EAM (force field) predicts that the (010) surface of CoPt3Ni3 (space group Imm2) (5.4 Å film) has a surface formation energy of 2.3 J m-2. r2SCAN gives the (111) surface of Pd2P (space group Fm-3m) (13.0 Å film) a surface formation energy of 0.8 J m-2. r2SCAN predicts that the ScAu4(001) surface (space group I4/m, no. 87) (4.0 Å film) has a surface formation energy of 1.3 J m-2. HISS predicts that the (100) surface of NiAgCu2 (space group I4/mmm) (5.6 Å film) (remark: doubtful: it includes the strain energy of another functional's geometry) has a surface formation energy of 1.4 J m-2. HSE06 gives the Cs2Ga2As2O(110) surface (space group C2/m, no. 12) (3.8 Å film) a surface formation energy of 0.2 J m-2. HSE06 predicts that the Mo4AlS8(001) surface (space group I-4m2, no. 119) (9.7 Å film) (remark: doubtful: it includes the strain energy of another functional's geometry) has a surface formation energy of 0.4 J m-2. HSE06 predicts that the Pd2Ni2Zn3(110) surface (space group R-3m, no. 166) (10.5 Å film) (remark: doubtful: it includes the strain energy of another functional's geometry) has a surface formation energy of 1.4 J m-2. LDA+U gives the SrGeV2O8(100) surface (space group C2/m, no. 12) (8.4 Å film) (remark: doubtful: it includes the strain energy of another functional's geometry) a surface formation energy of 1.9 J m-2. GAM predicts that the HfTiNi2Si2(11-20) surface (space group R3m, no. 160) (9.9 Å film) has a surface formation energy of 2.3 J m-2. HSE06 gives the Rh2CoAl(11-20) surface (space group P3m1, no. 156) (4.0 Å film) (remark: doubtful: it includes the strain energy of another functional's geometry) a surface formation energy of 1.9 J m-2. r2SCAN predicts that the Tl2TiO3(100) surface (space group Pnma, no. 62) (18.9 Å film) has a surface formation energy of 0.3 J m-2. r2SCAN+rVV10 gives the Mg3SSe2(010) surface (space group Cc, no. 9) (12.4 Å film) (remark: doubtful: it includes the strain energy of another functional's geometry) a surface formation energy of 0.7 J m-2. PBEsol predicts that the (100) surface of MoIr8 (space group I4/mmm) (8.1 Å film) has a surface formation energy of 3.4 J m-2. PBEsol gives the Ta11Nb(010) surface (space group Cmmm, no. 65) (13.9 Å film) a surface formation energy of 2.6 J m-2. revTPSS gives the Pb6Se5Te(010) surface (space group C2/m, no. 12) (6.5 Å film) (remark: doubtful: it includes the strain energy of another functional's geometry) a surface formation energy of 0.6 J m-2. PET-MAD-S 1.6 (machine-learned potential) predicts that the (100) surface of Ag2Cu (space group P4/nmm) (9.9 Å film) has a surface formation energy of 1.2 J m-2. PBEsol gives the (11-20) surface of TaWN2 (space group P3m1) (4.5 Å film) (remark: doubtful: the cells may differ in a second way, such as a distortion that only some of them made, so their differences needn't come from the stated change) a surface formation energy of 1.6 J m-2. PBEsol predicts that the (100) surface of Ni2SnSb (space group Pbcm) (7.9 Å film) has a surface formation energy of 1.4 J m-2. HSEsol predicts that the Mg6In2N(111) surface (space group Fm-3m, no. 225) (5.1 Å film) (remark: doubtful: it includes the strain energy of another functional's geometry) has a surface formation energy of 0.6 J m-2. WC predicts that the WCo4Al(10-10) surface (space group P-3m1, no. 164) (8.0 Å film) (remark: doubtful: it includes the strain energy of another functional's geometry) has a surface formation energy of 2.8 J m-2. PET-MAD-S 1.6 (machine-learned potential) gives the (100) surface of CsNaPo (space group P4/nmm) (5.4 Å film) a surface formation energy of 0.3 J m-2. HSE06 gives the K2AuAgO4(010) surface (space group Amm2, no. 38) (6.4 Å film) a surface formation energy of 0.2 J m-2. PBEsol gives the beta-sodium azide(11-20) surface (10.9 Å film) a surface formation energy of 0.2 J m-2. PBEsol gives the RhCu3Ga3(0001) surface (space group P63/m, no. 176) (8.2 Å film) a surface formation energy of 1.2 J m-2. SevenNet-l3i5 (machine-learned potential) predicts that the (010) surface of Ba3Zn2P4 (space group C2/m) (6.5 Å film) has a surface formation energy of 0.5 J m-2. r2SCAN+D3(BJ)-ATM predicts that the Ca2PtAu(010) surface (space group Amm2, no. 38) (3.9 Å film) has a surface formation energy of 1.0 J m-2. LDA gives the CaIr2SiGe(100) surface (space group P4/nmm, no. 129) (8.3 Å film) (remark: doubtful: it includes the strain energy of another functional's geometry) a surface formation energy of 1.6 J m-2. rVV10 predicts that the Cs2BaCd2O4(010) surface (space group C2/m, no. 12) (7.9 Å film) (remark: doubtful: it includes the strain energy of another functional's geometry) has a surface formation energy of 0.6 J m-2. MACE-MPA-0 (machine-learned potential) gives the V5Mo4(110) surface (space group I4/mmm, no. 139) (6.4 Å film) a surface formation energy of 2.8 J m-2. WC predicts that the Ni2CuAl(110) surface (space group Pmmm, no. 47) (8.2 Å film) (remark: doubtful: it includes the strain energy of another functional's geometry) has a surface formation energy of 1.8 J m-2. r2SCAN predicts that a (100)-oriented surface of manganese mononitride (MnN) (space group I4/m, no. 87) (11.1 Å film) (remark: doubtful) has a surface formation energy of 0.2 J m-2. r2SCAN predicts that the InCu3O2(110) surface (space group Cmce, no. 64) (9.2 Å film) has a surface formation energy of 0.6 J m-2.